suspended 12-cation-layer-thick TiO2 membrane cut parallel to the (110) plane of anatase (I41/amd), bare by r²SCAN+rVV10 (remark: this method missed its lab check) => Δd_1,2/d_bulk (cation layers counted from the surface, average of both surfaces) -41.9 %, Δd_2,3/d_bulk (cation layers counted from the surface, average of both surfaces) 25.4 %, Δd_3,4/d_bulk (cation layers counted from the surface, average of both surfaces) -15.9 %, Δd_4,5/d_bulk (cation layers counted from the surface, average of both surfaces) 11.6 %, Δd_5,6/d_bulk (cation layers counted from the surface, average of both surfaces) -9.1 %, Δd_6,7/d_bulk (cation layers counted from the surface, average of both surfaces) 8.6 %
a free-standing (110) film of 8 cation layers cut from polar orthorhombic (Pca21) Hf0.5Zr0.5O2, polar axis c, Hf and Zr in alternate planes, with 3 H2O taken up on each face per 37 Å² cell by r²SCAN+rVV10 (remark: not checked against measurements) => Δd_1,2/d_bulk (cation layers counted from the surface, average of both surfaces) 2.5 %, Δd_2,3/d_bulk (cation layers counted from the surface, average of both surfaces) -1.5 %, Δd_3,4/d_bulk (cation layers counted from the surface, average of both surfaces) 1.7 %, Δd_4,5/d_bulk (cation layers counted from the surface, average of both surfaces) -0.9 %
isolated slab with 8 metal-atom layers built from bulk P21/c HfO2 in the (-101) orientation, with 3 NH3 taken up on each face per 35 Å² cell by r²SCAN+rVV10 (remark: not checked against measurements; some molecules are loosely bound and turn easily; sensitive to the arrangement of H) => percentage change from bulk in the separation of cation layers 1 and 2 (labelled from the surface whose vacuum level is higher) -3.7 %, percentage change from bulk in the separation of cation layers 2 and 3 (labelled from the surface whose vacuum level is higher) 1.0 %, percentage change from bulk in the separation of cation layers 3 and 4 (labelled from the surface whose vacuum level is higher) 0.7 %, percentage change from bulk in the separation of cation layers 4 and 5 (labelled from the surface whose vacuum level is higher) 0.1 %, percentage change from bulk in the separation of cation layers 5 and 6 (labelled from the surface whose vacuum level is higher) 0.5 %, percentage change from bulk in the separation of cation layers 6 and 7 (labelled from the surface whose vacuum level is higher) 1.3 %
Pca2_1 ZrO2 (011) slab in vacuum (4 cation layers), polar axis c, with 1 × (F⁻ added on the positive face and O replaced by F on the negative face) per 38 Å² cell by r²SCAN+rVV10 (remark: not checked against measurements) => cation layer 1–2 spacing change vs. bulk (layer 1 at the positive polar face) -24.1 %, cation layer 2–3 spacing change vs. bulk (layer 1 at the positive polar face) 15.1 %, cation layer 3–4 spacing change vs. bulk (layer 1 at the positive polar face) -13.1 %